Calculated properties

a CuSc2Se(001) slab [Cmcm, No. 63] (11.6 Å thin film) was studied in HISS, where its density of states within about 0.2 eV of the Fermi level equals 0.328 states/eV per atom.
a H5NiSr2(100) slab [I4mm, No. 107] (10.3 Å thin film) was studied in GGA-PBEsol, where its density of states within about 0.2 eV of the Fermi level equals 0.323 states/eV per atom.
an In2Pd2Zn(100) slab [P4/mbm, No. 127] (6.9 Å thin film) was studied in optPBE-vdW (remark: doubtful), where its density of states within about 0.2 eV of the Fermi level equals 0.478 states/eV per atom.
Within HSE06, Ag3RuSc4 [P4/mmm, No. 123] is found to have a density of states within about 0.2 eV of the Fermi level of 0.587 states/eV per atom.
Within HSE06, a Ru4Ti3W(11-20) slab [R-3m, No. 166] (8.6 Å thin film) (remark: doubtful) is found to have a density of states within about 0.2 eV of the Fermi level of 0.461 states/eV per atom.
Within HSE06, the (100) surface of Rh4Ni5 [I4/mmm] (7.7 Å film) (remark: doubtful: the cells may be in different spin or electronic states, so their differences needn't come from the stated change) is found to have a density of states within about 0.2 eV of the Fermi level of 0.262 states/eV per atom and a spin polarisation near the Fermi level of -20.93 %.
Ni3Ta2 [P4/nmm, No. 129] was studied in LDA, where its density of states within about 0.2 eV of the Fermi level equals 0.515 states/eV per atom.
AlV3W2 [P4/mmm, No. 123] was studied in HISS, where its density of states within about 0.2 eV of the Fermi level equals 0.485 states/eV per atom.
Within BEEF-vdW, a FeRhTi4(101) slab [P4/mmm, No. 123] (11.4 Å thin film) is found to have a density of states within about 0.2 eV of the Fermi level of 0.939 states/eV per atom.
Within r2SCAN+SOC, an AlBaMgPd(11-20) slab [R3m, No. 160] (11.2 Å thin film) is found to have a density of states within about 0.2 eV of the Fermi level of 0.719 states/eV per atom.
Within GGA-PBEsol, an Ag3CaSr2(11-20) slab [P-3m1, No. 164] (8.0 Å thin film) is found to have a density of states within about 0.2 eV of the Fermi level of 0.740 states/eV per atom.
Within r2SCAN+D3(BJ), Cu2RuY4Zn [R-3m, No. 166] is found to have a density of states within about 0.2 eV of the Fermi level of 0.638 states/eV per atom.